At the r2SCAN+rVV10 level, triclinic C<sub>7</sub>H<sub>9</sub>NO<sub>6</sub>S in P-1 shows an electrons per atom (filled shells, N 2p) of 4.0, a band centre from the valence band top (filled shells, N 2p) of -7.12 eV, an electrons per atom (filled shells, S 3p) of 1.3 and a band centre from the valence band top (filled shells, S 3p) of -6.30 eV.
According to r2SCAN+rVV10, orthorhombic K<sub>4</sub>Nb<sub>2</sub>OS<sub>10</sub> in Pca2<sub>1</sub> has a formation energy of -1.23 eV/atom.
At the r2SCAN level, tetragonal Sr<sub>2</sub>AgGa<sub>4</sub>Ge<sub>3</sub> in P-4m2 shows a reflectance (450 nm) of 56 %, a reflectance (550 nm) of 59 %, a reflectance (633 nm) of 64 % and a reflectance (650 nm) of 64 %.
At the r2SCAN level, tetragonal BaZn<sub>2</sub>GeSi in I4mm shows a resistivity times mean free path along worst axis of 44.5 ×10⁻¹⁶ Ω m².
At the r2SCAN+rVV10 level, rhombohedral Rb<sub>3</sub>NpPu<sub>3</sub>S<sub>8</sub> in R-3m shows a sizes of spin moments (with spin-orbit coupling, Np) of 3.04 μB, a sizes of spin moments (with spin-orbit coupling, Pu) of 4.51 μB and a net spin moment (with spin-orbit coupling) of 17.44 μB per formula unit.
At the r2SCAN level, Ti4CN in P21/c (remark: metallic, and in good metals electrons carry most of the heat) shows an electronic thermal conductivity by Wiedemann Franz at 300 K of 25 W/(m K), a bulk over shear modulus of 1.61, a longitudinal sound speed of 8.88 km/s, a transverse sound speed of 5.18 km/s, a mean sound speed of 5.75 km/s, a Debye temperature of 733 K and a minimum lattice thermal conductivity of 2.0 W/(m K).
At the r2SCAN+rVV10 level, tetragonal (NH<sub>4</sub>)<sub>3</sub>KCu<sub>2</sub>Cl<sub>8</sub>·4H<sub>2</sub>O in P-4 shows an electron mass (in the ab plane) of 33 m_e and an electron mass (along c) of 46 m_e.
At the r2SCAN+rVV10 level, RbInGeTe3 in Cmcm shows an energy above hull of 67 meV/atom, a cohesive energy of 3.06 eV/atom, a density of 5.30 g/cm³ and a formation energy with spin-orbit coupling of -0.548 eV/atom.